[LAK on r2SCAN geometries] melt-quenched amorphous InGaZnO4 (quench rate 3 K/ps), Zn atom (bonded to 4 O at 1.89 to 2.12 Å), defect-free, quenched sample 4 (remark: such values missed their lab check; a learned potential made the glass; the sign means little, as η is near 1): C_Q(⁶⁷Zn) = 32.0 MHz